Calculated properties

Crystal; Symmetry; Case; Method; Result
SnGeSe2; Pmc2_1; (110) facet, outermost layer Se, subsurface Se and SnGe, from the bulk band edges; HSE06 hybrid DFT; ionization potential (IP) 5.30 eV
Sc6WO12; R-3; (10-11) facet, outermost layer 2 O, subsurface Sc, from the bulk band edges; r2SCAN meta-GGA; ionization potential (IP) 7.18 eV
LaCuMnSe3; P2_1/m; (001) facet, outermost layer Se, subsurface MnSe, from the bulk band edges; HSE06 hybrid DFT; conduction band minimum below the vacuum level 4.16 eV
LaCuHf2N4; Cmcm; niobium at the hafnium position; r2SCAN with HSE06 band edges; "no. of unpaired e⁻ (charge +1) 0.00; no. of unpaired e⁻ (charge 0) 1; no. of unpaired e⁻ (charge -1) 0.00"
CuWO4; P-1; (110) facet, outermost layer O, subsurface WO, from the bulk band edges; r2SCAN meta-GGA; ionization potential (IP) 7.76 eV
InAsSe3; C2/m; fluorine at the selenium position, 4i, frac. coords. 0.32 0 0.41, growth conditions minimizing the defect's E_form; r2SCAN+rVV10 with HSE06 band edges; "defect formation energy at the valence band maximum (q = +1) -0.29 eV; defect formation energy at the valence band maximum (q = 0) 0.54 eV; defect formation energy at the valence band maximum (q = -1) 1.43 eV"
CaBi2F12; P-1; (001) surface, ending in F over F and BiF; r2SCAN+rVV10; out-of-plane displacement of outer fluorine atoms (positive away from the slab centre) 0.02 Å
La10Se19; P4_2/n; -; r2SCAN+rVV10 with HSE06 band edges; "p-type Fermi-level pinning energy relative to the valence band maximum 0.11 eV; n-type Fermi-level limit below the conduction band edge -0.19 eV"